{"compound": "Sn₄RhSm₄", "space_group": "Pnma", "system": "(010) surface plane", "method": "r2SCAN", "surface energy [J/m²]": 1.0}
{"compound": "RhAl₁₆Cu₇Ag₈S₃₂", "space_group": "P-42m", "method": "r2SCANh", "volume [Å³ per atom]": 20}
{"compound": "YZr11N16", "space_group": "Pm", "system": "(30-2) surface", "method": "r2SCAN", "surface energy [J/m²]": 1.6}
{"compound": "HfTa2Nb2W12Os2", "space_group": "C2/m", "method": "r2SCAN", "bulk modulus [GPa]": 286}
{"compound": "GaPt₂", "space_group": "Fm-3m", "method": "r2SCAN", "net moment [μB per atom]": 0.0}
{"compound": "PaFrO₃", "space_group": "Pm-3m", "method": "r2SCAN+rVV10", "calculated band gap [eV]": 3.0}
{"compound": "Re₅WZr₃", "space_group": "R-3", "method": "r2SCAN", "energy of formation [eV per atom]": -0.4}
{"compound": "Co₂NaS₂", "space_group": "Pnma", "method": "r2SCAN", "net moment [μB per atom]": 0.1}
{"compound": "L12 Pd₃Y", "system": "(111) surface plane, sites: 2", "method": "RPA, on RPBE's structures", "adsorption energy of H in the RPA [eV]": -0.84, "adsorption energy of CO in the RPA [eV]": -1.37, "adsorption energy of H less that of CO in the RPA [eV]": 0.53}
{"compound": "ZnBe3Se4", "space_group": "Amm2", "method": "r2SCAN+rVV10", "density [g/cm³]": 4.61, "energy above competing phases [meV/atom]": 29, "cohesive energy [eV/atom]": 3.90}
{"compound": "TaSn₂Ba₃KO₁₀", "space_group": "P4/mmm", "method": "r2SCAN, for its lowest face", "surface energy [J/m²]": 0.34}
{"compound": "ZnSr₂O₃", "space_group": "Immm", "system": "(001) surface plane", "method": "r2SCAN", "ionization potential [eV]": 2.9}